First-principles data

ωB97M-V//r2SCAN+rVV10 gives the reaction Ba* + 2 F* + Hacac(g) → Ba vacancy + BaF(acac)(g) + HF(g) at a top Ba atom (originally bonded to 7 F) on (111) BaF₂ (A = 1.48 nm² per surface cell) (remark: r2SCAN+rVV10 missed its lab check on which materials etch) an overall reaction energy per atom removed of 5.82 eV. r2SCAN meta-GGA gives F-doped amorphous In-Ga-O (one F_O, In:Ga = 1:2) (at an O site originally bonded to Ga at 1.79 Å, Ga at 1.83 Å) (remark: a learned potential made the glass; not checked against measurements; one site in one model) a transition level below conduction band (+1/-1) of -0.17 eV. PBEsol with a finer k-mesh on r2SCAN+rVV10 geometries predicts that a short-circuited metal-insulator-metal stack (metal: Cr(110), insulator: wurtzite AlN(0001)) (8 cation monolayers, single-domain state, abrupt contacts to body-centred cubic Cr strained onto the film) (remark: the same calculation in r2SCAN+rVV10 missed its lab check; includes any change in the interface's bonding) has a change in the electron barrier on polarization switching (pointing away from the electrode minus toward it) of -0.76 eV. r2SCAN + one-dimensional multiphonon theory with HSE06 coupling gives an In vacancy in c-In₂O₃ (In site with 6 O ligands, mean bond length 2.19 Å, net spin moment 1 μB when the charge is 0 and 0 μB when it is -1) (remark: one charge is never the lowest (negative U); a lower electronic state was found; other routes probably dominate; such values missed their lab check badly, and real capture can be far faster) a direct multiphonon capture cross-section at 300 K (electron capture at charge 0) of 1.5e-22 cm². r2SCAN ΔSCF on r2SCAN+rVV10 geometries gives an Al atom (in C4H10AlO; bonded to O and C, and to 2 N of the surface) of the adsorbed product of the step N-H* + AlMe2(OiPr) → N-AlMe(OiPr)* + CH4 on NH₂/H-terminated AlN(10-10) (one NH₂ on each top-layer Al, one H on each top-layer N) (θ = 1.08 nm⁻²) (remark: its lab check passed, but had no case like this; the product may have lower forms) a core-level Al 2p3/2 binding-energy shift (relative to the substrate's own line) of 0.14 eV, an initial-state part of the Al 2p3/2 shift (relative to the substrate's own line) of -0.26 eV and a final-state (screening) part of the Al 2p3/2 shift (relative to the substrate's own line) of 0.40 eV. DFT (PBEsol) predicts that antisite disorder in TiSi (Pnma) (degree of long-range order η = 0.75, 1 for perfect order, 0 for a random alloy) (remark: run without spin, though such a defect may be magnetic; the lattice partly rebuilt itself on relaxing; a cell changed shape, which a film might not allow) has a density of states at the Fermi level of 0.62 states/(eV atom) and an energy above the perfect crystal of 0.285 eV/atom. ωB97M-V//ωB97X-D3(BJ) gives Mo(CO)⁺ formation via neutral loss of PF₃ from Mo(CO)(PF₃)⁺ in the gas phase (remark: not checked against measurements; a ground state's spin is unsure) a dissociation energy at 0 K of 0.91 eV. ωB97M-V/SMD//B3LYP-D4 predicts that aqueous-phase oxidation of the silicon–hydrogen bond in Si(OH)₂F-H by peroxyacetic acid (microsolvated by 3 additional H2O, c(etchant) = 1 mol/L, oxidation in multiple steps) (remark: this method missed its lab check) has a Gibbs energy of the reactant complex relative to the separated reactants (25 °C) of 14.6 kJ/mol, a Gibbs energy of the first transition state relative to the separated reactants (Si-O forms and H transfer, 25 °C) of 47.5 kJ/mol, a Gibbs energy of the intermediate relative to the separated reactants (adduct, 25 °C) of 43.2 kJ/mol and a Gibbs energy of the product complex relative to the separated reactants (25 °C) of -436.1 kJ/mol. transition-state theory on optB88-vdW//r2SCAN+rVV10 predicts that the reaction O-H* + Ru(EtCp)2 → O-Ru(EtCp)* + EtCpH (Ru(EtCp)2 = bis(ethylcyclopentadienyl)ruthenium) at a full inhibitor layer of butanethiol (bound by BuSH + OH* → C4H9S* + H2O; 3.1 per nm²) on amorphous Ta₂O₅ surface with an OH density of 4.7 nm⁻² (in-plane cell area 1.27 nm², pressure of the gas 10 Pa) (remark: not checked against measurements; from a constrained structure, not a true saddle; one patch of a glass that a learned potential made; the slab has a lower form; with estimated vibrations) has a Arrhenius activation energy of the reaction from the adsorbed state (250 °C) of 1.41 eV, a log10 of the rate constant of the reaction from the adsorbed state in s⁻¹ (250 °C) of -1.5, a log10 of the reverse rate constant in s⁻¹ (250 °C) of 12.5 and a log10 of the reaction probability per collision (250 °C) of -10.6. ωB97M-V//ωB97X-D3(BJ) gives the gas-phase dissociation WO2H(OiPr)⁺ → WO2H⁺ + OiPr (remark: not checked against measurements) a dissociation energy at 0 K of 3.73 eV. PBEsol + Boltzmann transport with a constant mean free path predicts that L12 SnPd₃ (r2SCAN lattice parameters and atomic positions) (remark: the same calculation in r2SCAN missed its lab check) has an ordinary weak-field Hall coefficient at 295 K (negative if electron-like) of 47.3 ×10⁻¹⁰ m³/C. HSE06 hybrid DFT gives V_O defect in amorphous In-Ga-Zn oxide, In/Ga/Zn = 4/1/1 (averaged over samples, Fermi level at E_C, chemical potential from ½O₂) (remark: a learned potential made the glass; not checked against measurements) a lowest formation energy plus long-range migration barrier (charge +2) of 2.88 eV.